Calculated properties

HfO<sub>2</sub> (amorphous, 6.7 surface OH per nm²), S atom (in a molecule with no bond to the surface; bonded to 3 O and C) of intact adsorbed MeSO3H, coverage 0.84 per nm²
functional: r2SCAN on r2SCAN+rVV10 geometries
remark: one small patch, and a learned potential made the glass; at best metastable, as a reacted form is lower
ground-state QTAIM charge of S: 3.18 e
Bader charge on core-ionised S, counting the hole's positive charge: 2.35 e
Bader electrons gained by the adsorbate upon core-hole creation (overestimates the charge transfer): 0.12

beta-gallium(III) oxide, S<sub>O</sub>-Li<sub>Ga</sub> associate, charge +2, on the Ga site with 6 O at 1.94 to 2.07 Å and the O site with 4 Ga at 1.87 to 2.07 Å, atom: S with 2 O at 1.60 Å, 1 Li at 2.30 Å and 1 Ga at 2.41 Å, part of the defect
functional: r²SCAN
S Bader charge q (ground state): 1.25 e

molybdenite (molybdenum disulphide) (P6<sub>3</sub>/mmc, no. 194), H<sub>i</sub>-Se<sub>S</sub> associate, 2H polytype, at the measured lattice, charge -1
functional: r²SCAN
S Bader charge (one atom, 6.5 Å from the defect center): -0.64 e

zinc-blende ZnS (F-43m, no. 216), V<sub>S</sub>-Al<sub>Zn</sub> associate, charge -1
functional: r²SCAN
mean Bader charge per atom for 2 S atoms lying 4.1 Å from the defect center: -0.94 e
S Bader charge (one atom, 4.4 Å from the defect center): -0.94 e
mean Bader charge per atom for 2 S atoms lying 4.8 Å from the defect center: -0.94 e
Zn Bader charge (one atom, 5.3 Å from the defect center): 0.93 e

ruthenium(IV) oxide (P4<sub>2</sub>/mnm, no. 136), migration of the S interstitial, at the highest saddle for diffusion in three dimensions, S next to 3 O, host Ru displaced off the lattice sites
functional: r²SCAN
remark: run without spin, though r2SCAN would give the crystal moments
q<sub>Bader</sub>(S): 1.41 e
volume of the S atom's Bader basin: 9.7 Å^3

4H-silicon carbide, S<sub>C</sub>-Ga<sub>Si</sub> associate, 4H polytype, charge +1, on the Si site with 4 C at 1.89 to 1.90 Å and the C site with 4 Si at 1.89 Å, atom: S with 3 Si at 2.15 to 2.17 Å and 1 Ga at 2.27 Å, part of the defect
functional: r²SCAN
S Bader charge q (ground state): -1.51 e

bare Cu(100) surface, S atom (bonded to H and C, and to 2 Cu of the surface) of intact adsorbed EtSH, coverage 0.99 per nm²
functional: r2SCAN on r2SCAN+rVV10 geometries
ground-state QTAIM charge of S: -0.06 e
Bader charge on core-ionised S, counting the hole's positive charge: -0.20 e
Bader electrons gained by the adsorbate upon core-hole creation (overestimates the charge transfer): 0.72